With r2SCAN, we obtain for Nb2Fe3Ru in R-3m an average QTAIM charge of Nb of 0.93 e, an average QTAIM charge of Fe of -0.20 e and an average QTAIM charge of Ru of -1.26 e.

Calculations on Sc6In5Al in Cmmm with r2SCAN yield an average QTAIM charge of Sc of 1.26 e, an average QTAIM charge of In of -1.30 e and an average QTAIM charge of Al of -1.03 e.